Simulation summary

RPBE//rev-vdW-DF2 run on HCHO* → HCO* + H* on Ru(0001) at a DMPD precoverage of 1.3 nm⁻², 1.59 nm² cell, dmpd: 2,4-dimethylpentadienyl (remark: any barrier to entering the layer is left out) finished: apparent activation barrier, referenced to the gas-phase reactant = -0.35 eV
RPBE//rev-vdW-DF2 run on *HCHO → *HCO + *H on CH2CHCH2*-precovered Mo(110), 2.7 CH2CHCH2* nm⁻², surface cell area 1.12 nm² (remark: any barrier to entering the layer is left out) finished: apparent activation barrier, referenced to the gas-phase reactant = -0.81 eV